First-principles data

| formula | space group | functional | result |
|---|---|---|---|
| Ga3Ir2Ca3 | Pnma, no. 62 | DFT (r2SCAN) | ρλ along the worst axis 76.9 ×10⁻¹⁶ Ω m² |
| HfZr5Ga3 | P63/mcm | DFT (r2SCAN) | volume 19.8 Å^3/atom |
| Al2TeS4 | I4/m | DFT (r2SCAN) | m_h* (ab plane) 1.1 m₀; hole effective mass along the c axis 1.2 m₀ |
| Ti8BaS16 | P-3m1, no. 164 | r2SCAN+rVV10 | CIE 1976 lightness 67; CIE a* -6; colour coordinate b* 18; chroma in the CIE L*a*b* colour space 19 |
| In2Zn2Ag | C2/c, no. 15 | DFT (r2SCAN) | enthalpy of formation 0.04 eV per atom |
| Bi2KRb2Cl9 | P321, no. 150 | r2SCAN+rVV10 | energy separation between the two highest valence bands 0.83 eV |
| AlGaMgTe3Se | P1, no. 1 | r2SCAN with spin–orbit coupling | valence-band spin splitting Δ_v 21 meV; valence-band linear Rashba/Dresselhaus spin-splitting coefficient 0.28 eV Å; spin-orbit-induced spin splitting in the conduction band 0.00 meV; spin-splitting coefficient α_CB 0.17 eV Å |
| C10H10Br8N2Sn | P-1, no. 2 | r2SCAN+rVV10 | E above hull 182 meV/atom; cohesion energy 4.26 eV per atom; volumetric mass density 3.09 g cm⁻³; energy of formation including the spin-orbit interaction -0.216 eV per atom |
| BaO4 | C2, no. 5 | DFT (r2SCAN) | bulk-to-shear modulus ratio 2.28; longitudinal speed of sound 3.80 km/s; v_t 2.00 km/s; mean sound speed 2.24 km/s; Debye temperature θ_D 267 K; theoretical minimum κ_L 0.70 W/(m K) |
| AlCuNiMn | F-43m, no. 216 | DFT (r2SCAN) | real part of the dielectric constant at a wavelength of 633 nm -2.4; dielectric loss factor ε″ at 633 nm wavelength 10 |
| GaPdZr | P-6m2, no. 187 | DFT (r2SCAN) | real part of the dielectric constant at a wavelength of 633 nm 3.5; dielectric loss factor ε″ at 633 nm wavelength 14 |
| Ga4Rh4Ba3 | I-43m, no. 217 | DFT (r2SCAN) | volume 22.4 Å^3/atom |
| Sn3GaPt4Y2 | P-4m2, no. 115 | DFT (r2SCAN) | ratio of absorption cross-section to particle volume for a small sphere suspended in water at wavelengths of 400 to 700 nm 21 μm²/μm³; ratio of absorption cross-section to particle volume for a small sphere suspended in water at wavelengths of 700 to 1350 nm 7.3 μm²/μm³ |
| GaNi2Y2 | C2/c, no. 15 | DFT (r2SCAN) | yttrium electric field gradient (V_zz) 5.67 ×10²¹ V/m²; EFG asymmetry (Y) 0.49; nickel electric field gradient (V_zz) 4.68 ×10²¹ V/m²; EFG asymmetry (Ni) 0.17; Ni quadrupolar coupling constant C_Q (absolute value) 18.3 MHz; position of the highest-frequency peak in the nickel NQR spectrum 9.21 MHz |
| Bi2Ba3Se6 | C2/m, no. 12 | r2SCAN+rVV10 | bulk modulus B 42 GPa |
| WVP2 | Pmc21, no. 26 | DFT (r2SCAN) | mean Bader basin volume V_Bader of V 9.3 Å³; mean Bader basin volume V_Bader of W 14.0 Å³; mean Bader basin volume V_Bader of P 16.3 Å³ |
| Ni8PdS8 | Fm-3m | DFT (r2SCAN) | Ni 3d orbital occupancy per atom 8.7; occupied Ni 3d band center relative to the Fermi level -2.51 eV; Pd 4d orbital occupancy per atom 9.0; occupied Pd 4d band center relative to the Fermi level -3.14 eV; S 3p orbital occupancy per atom 4.6; occupied S 3p band center relative to the Fermi level -5.29 eV |
| SrCu4Ga4 | I4/m | DFT (r2SCAN) | reflectance at 450 nm 64 %; reflectance at 550 nm 65 %; reflectance at 633 nm 64 %; reflectance at 650 nm 64 % |
| AlTaGe | F222, no. 22 | DFT (r2SCAN) | ratio of absorption cross-section to particle volume for a small sphere suspended in water at wavelengths of 400 to 700 nm 12 μm²/μm³; ratio of absorption cross-section to particle volume for a small sphere suspended in water at wavelengths of 700 to 1350 nm 5.4 μm²/μm³ |
| Na3CuSb3 | C2/m | r2SCAN+rVV10 | mean Bader basin volume V_Bader of Na 10.0 Å³; mean Bader basin volume V_Bader of Cu 19.8 Å³; mean Bader basin volume V_Bader of Sb 42.9 Å³ |
| In2Zn3Pd4 | C2/m, no. 12 | DFT (r2SCAN) | ratio of absorption cross-section to particle volume for a small sphere suspended in water at wavelengths of 400 to 700 nm 26 μm²/μm³; ratio of absorption cross-section to particle volume for a small sphere suspended in water at wavelengths of 700 to 1350 nm 3.9 μm²/μm³ |
| Ba3MnTi2O8 | P-3m1 | r2SCAN+U | magnetization 0.26 T |
| Sn2Zn2Mg2La | R-3m, no. 166 | DFT (r2SCAN) | reflectance at 450 nm 64 %; reflectance at 550 nm 59 %; reflectance at 633 nm 56 %; reflectance at 650 nm 56 % |
| Ga2Nb5As | I4/mcm, no. 140 | DFT (r2SCAN) | ρλ along the worst axis 37.4 ×10⁻¹⁶ Ω m² |